Calculated properties

Formula; Space group; System; Theory; Surface energy [J/m²]
MoCo3Ni4; I4/mmm, no. 139; (100) surface plane, 5.2 Å thick layer; SevenNet-l3i5 (machine-learned potential); 2.5